Computed values

* Rh₂NiFe in #119: r²SCAN absorption cross section per unit volume of a small sphere in water from 400 to 700 nm 9.3 μm²/μm³, absorption cross section per unit volume of a small sphere in water from 700 to 1350 nm 2.6 μm²/μm³
* Hg₂TeSe in #115: r2SCAN+rVV10 absorption cross section per unit volume of a small sphere in water from 400 to 700 nm 12 μm²/μm³, absorption cross section per unit volume of a small sphere in water from 700 to 1350 nm 3.0 μm²/μm³
* SmFe4P12 in Im-3: r²SCAN absorption cross section per unit volume of a small sphere in water from 400 to 700 nm 5.2 μm²/μm³, absorption cross section per unit volume of a small sphere in water from 700 to 1350 nm 0.86 μm²/μm³
* Sn₃Au in #121: r²SCAN absorption cross section per unit volume of a small sphere in water from 400 to 700 nm 6.8 μm²/μm³, absorption cross section per unit volume of a small sphere in water from 700 to 1350 nm 1.7 μm²/μm³
* AuAg₃Ba₂Sb₄ in #115: r2SCAN+rVV10 absorption cross section per unit volume of a small sphere in water from 400 to 700 nm 14 μm²/μm³, absorption cross section per unit volume of a small sphere in water from 700 to 1350 nm 10 μm²/μm³
* Cu₃Ni₉Ta₄ in #25: r²SCAN absorption cross section per unit volume of a small sphere in water from 400 to 700 nm 9.4 μm²/μm³, absorption cross section per unit volume of a small sphere in water from 700 to 1350 nm 3.8 μm²/μm³
* IrBaSi in #64: r²SCAN absorption cross section per unit volume of a small sphere in water from 400 to 700 nm 20 μm²/μm³, absorption cross section per unit volume of a small sphere in water from 700 to 1350 nm 7.3 μm²/μm³
* RuTm₃ in #62: r²SCAN absorption cross section per unit volume of a small sphere in water from 400 to 700 nm 14 μm²/μm³, absorption cross section per unit volume of a small sphere in water from 700 to 1350 nm 5.7 μm²/μm³